zinc-blende GaAs (F-43m), interstitial F, in the growth that favours it most
functional: r2SCAN with HSE06 band edges
remark: further charges may be stable
defect formation energy of the +1 charge state for E_F at the valence band edge: 1.90 eV
defect formation energy of the -1 charge state for E_F at the valence band edge: 2.01 eV

wurtzite GaN, beryllium dopant on a gallium site paired with a magnesium dopant on a gallium site
functional: HSE06
remark: the host may rearrange around Be_Ga–Mg_Ga(+1)
association energy for (Be_Ga-Mg_Ga) (q = +1) formed from Be_Ga (q = 0) + Mg_Ga (q = 0) + h⁺ (positive if bound): 0.70 eV

Mg6CrVO8 (P4/mmm, no. 123), (100) surface, outermost layer Mg2CrVO4, subsurface Mg4O4
functional: r²SCAN
WF: 2.0 eV

AgInP2Se6 (P-31c, no. 163), chlorine dopant on a selenium site
functional: r2SCAN+rVV10 with HSE06 band edges
trap level E_t − E_v (+/−): 0.85 eV
trap depth E_c − E_t (+/−): 0.60 eV

MgGa2GeN4 (I-42m, no. 121), lithium dopant on a magnesium site
functional: r2SCAN with HSE06 band edges
remark: further charges may be stable
number of unpaired spins in charge state 0: 1
number of unpaired spins in charge state -1: 0.00

Ag2Zn2F7 (Fd-3m, no. 227), (100) surface, outermost layer 2 F (out of 5 F), subsurface F and, on the other side, outermost layer 3 F (out of 5 F), subsurface F
functional: r²SCAN
mean surface excess energy per unit area: 0.69 J/m2
azimuthally averaged mean surface stress (tensile > 0): 0.9 N/m

Pt(Se1−xSx)2 (x = 0.257) (P-3m1, no. 164), random substitutional alloy
functional: HSE06
calculated bandgap: 0.4 eV

V5Sn (Cmmm), Sn and V on each other's sites, charge: 0
functional: r²SCAN
total energy change on exchanging the positions of two nearby atoms: -0.04 eV

Sr10Al4Si6O (Immm, no. 71), (011) surface, outermost layer half a layer of SrO, subsurface Si
functional: r²SCAN
mean in-plane tensile surface stress: 0.6 N/m

alpha-quartz SiO2, bismuth dopant on a silicon site
functional: r2SCAN with HSE06 band edges
number of unpaired spins in charge state +1: 0.00
number of unpaired spins in charge state 0: 1
number of unpaired spins in charge state -1: 0.00

Cu2CdSiSeS3 (Cm, no. 8), selenium vacancy
functional: r2SCAN with HSE06 band edges
number of unpaired spins in charge state +2: 0.00
number of unpaired spins in charge state 0: 0.00
number of unpaired spins in charge state -1: 1

SrAl2O4 (P21), Mg on Al's site, site 2a at 0.29 0.66 0.81, in the growth that favours it most
functional: r2SCAN with HSE06 band edges
defect formation energy E^f for a mid-gap Fermi level: 0.89 eV

cubic LaAlO3 (Pm-3m, no. 221), (100) surface, outermost layer half a layer of LaO, subsurface AlO2, from the bulk band edges
functional: r²SCAN
E_vac − E_VBM: 4.2 eV

SrPdGe3 (I4mm), (001) surface, ending in half a plane of Sr over Ge and, on the other side, ending in half a plane of Sr over Pd
functional: r²SCAN
mean surface excess energy per unit area: 1.01 J/m2
azimuthally averaged mean surface stress (tensile > 0): 0.1 N/m

SrLaZn10 (Pmmm, no. 47), (001) surface, outermost layer half a layer of SrZn, subsurface Zn
functional: r²SCAN
displacement of surface strontium atoms away from the middle of the slab: -0.08 angstrom
displacement of surface zinc atoms away from the middle of the slab: -0.27 angstrom

Ag2Ti4O9 (C2/m, no. 12), niobium dopant on a titanium site, lattice site 4i, frac. coords [0.39, 0, 0.14]
functional: r2SCAN with HSE06 band edges
remark: further charges may be stable
zero-phonon line for hole capture in charge state 0: 2.71 eV
reorganisation energy λ for hole capture by a centre of charge 0: 0.64 eV
mean phonon energy ħω for hole capture at q = 0: 79 meV
lower limit of the Huang-Rhys parameter for hole capture at q = 0: 8.0
classical hole capture barrier (q = 0): 1.68 eV
peak photon energy emitted if hole capture by the 0 charge state is radiative: 2.07 eV